DFT results

ωB97M-V/SMD//B3LYP-D4 predicts that the aqueous cleavage of the Sn-O bond of Sn(OH)3-OGa(OH)2(H2O) (a cluster model of an oxide of In, Ga, Zn or Sn, such as IGZO or ITO) by HF (3 further explicit waters, etchant at 1 mol/L, a path on which the metal first binds the new group) (remark: this method missed its lab check; the change with temperature is unreliable; the metal has fewer neighbors than in many solids, so may react far more easily than its film; the metal may hold too few waters; ωB97M-V's barriers on metals are below measured ones; forms with a further bridge, which can be much lower, were left out) has a Gibbs energy of activation at 80 °C taken as the largest increase from the reactants or any preceding minimum of 53.8 kJ mol⁻¹ and a common logarithm of the transition-state theory (TST) rate per bond per second in 1 molar etchant at 80 °C of 4.9.
ωB97M-V/SMD//B3LYP-D4 gives the breaking of the Si-O bond in a cluster model of SiO2, SiF3-OSi(OH)F2, by HF with H3O⁺ participation in the aqueous phase (3 extra explicit H2O, [preassociated etchant] = 1 M, associative mechanism) (remark: this method missed its lab check; the change with temperature is unreliable) a Gibbs energy of activation at 80 °C taken as the largest increase from the reactants or any preceding minimum of 52.1 kJ mol⁻¹ and a log10 of the per-bond transition state theory rate in s⁻¹ at 80 °C with 1 M preformed etchant complex of 5.2.